Computed values

Within scalar-relativistic CCSD(T), a free pair of neutral iron and bismuth atoms (different orbitals for different spins, lowest state found) (remark: unlike r2SCAN's) is found to have a net number of unpaired spins (0.9 Å apart) of 1, a net number of unpaired spins (1.3 Å apart) of 3 and a net number of unpaired spins (1.4 Å apart) of 1.
Within DFT (r2SCAN), the Si vacancy at the (110) stacking fault in MoSi2 (molybdenum disilicide) (I4/mmm) (displacement vector 1/4[1-11]) is found to have a relaxation volume (far from the fault) of -1.8 Å³.
A C atom (bonded to 3 H and N; one of 6 alike) of gaseous (cyclopentadienyl)tris(dimethylamido)hafnium (HfCp(NMe2)3) (molecule in vacuo) was studied in RPBE ΔSCF on r2SCAN+rVV10 geometries (remark: its lab check passed, but lacked some of these elements), where its core-level C 1s binding energy (from the vacuum level, calibrated to one measured line) equals 290.66 eV and its core-level C 1s binding-energy shift (relative to C bonded to 4 H in gaseous CH4) equals -0.18 eV.
Within RPBE//rev-vdW-DF2, Ni(CO)4(ads) → Ni(CO)3(ads) + CO(ads) on mixed-terminated (Al/Ni) NiAl(110) is found to have an energy of the transition state relative to the gas-phase reactant of 0.91 eV.